DFT results

According to GFN1-xTB (tight binding), ordered W0.5Mo0.5S2 (P-6m2) (+2% biaxial strain in (0001), no Poisson relaxation) (remark: doubtful: it relaxed to a cell whose proportions differ from the given one's by over 8%; without LO-TO splitting) has a highest optical phonon frequency at Γ of 430 1/cm.